{"formula": "formation of CFI2⁺ by gas-phase elimination of atomic Br from the rearranged molecular ion CFBrI2⁺", "xc": "ωB97M-V//ωB97X-D3(BJ)", "remark": "not checked against measurements", "reaction energy for dissociation at 0 K [eV]": 0.77}